Computed values

According to r²SCAN, tetragonal PbGeO$_{4}$ (I$\bar{4}$, #82) has a calculated electronic band gap of 2.14 eV.
According to r2SCAN+rVV10, As16S17 (P2) has a crystal density of 3.37 g/cm³, an energy relative to the most stable decomposition products of 26 meV per atom and an E$_{coh}$ of 3.21 eV per atom.
According to r²SCAN, monoclinic Ga$_{2}$Si$_{2}$O$_{7}$ (C2/c, #15) has a bulk modulus K of 129 GPa.
At the r2SCAN+rVV10 level, the (01$\bar{1}$5) face of rhombohedral Ba$_{4}$O$_{3}$ (R$\bar{3}$m, #166) shows a work function of 2.62 eV.